CaBi₂SO₃ [Cm] by DFT (PBEsol) (remark: doubtful: the cell and its end members may not have kept one structure) -> CaBi₂O₄–CaBi₂S₄ mixing energy (C2/m endmembers as reference) 53.31 meV atom⁻¹